[HSE06] Au4Si in I-42m: density of states within about 0.4 eV of the Fermi level = 0.095 states/eV per atom